First-principles data

| compound | symmetry | functional | remark | ω_max(Γ) [1/cm] |
|---|---|---|---|---|
| Ta3IrNi3Si5 | R3m | MACE-MPA-0 (machine-learned potential) | without LO-TO splitting | 306 |